[transition-state theory on optB88-vdW//r2SCAN+rVV10] amorphous SiO2 with 4.1×10¹⁴ OH/cm², reaction O-H* + Mo(cht)(CO)3 → O-Mo(CO)3(cht·H)* (Mo(cht)(CO)3 = tricarbonyl(cycloheptatriene)molybdenum) at a full inhibitor layer of (dimethylamino)trimethylsilane (bound by SiMe3(NMe2) + H* → SiC3H9* + C2H7N; 2.8 per nm²), less one molecule per cell,, 1.45 nm² cell, gas at 10 Pa (remark: not checked against measurements; from a constrained structure, not a true saddle; one patch of a glass that a learned potential made; the product can fall back, so it assumes a further step that takes 1 s; the slab has a lower form; with estimated vibrations): log10 of the net rate per site in s⁻¹ at 150 °C, for this reaction in the absence of competing ones = -10.2, log10 of the net rate per site in s⁻¹ at 250 °C, for this reaction in the absence of competing ones = -11.0, log10 of the net rate per site in s⁻¹ at 350 °C, for this reaction in the absence of competing ones = -11.5